{"compound": "monoclinic Zn2Ta2O7", "space_group": "C2/m", "method": "r²SCAN", "theoretical electronic band gap [eV]": 3.93}
{"compound": "cubic GaAs", "method": "HSE06", "theoretical lowest direct bandgap [eV]": 1.45, "measured": "band gap 1.42 eV (cubic, direct)"}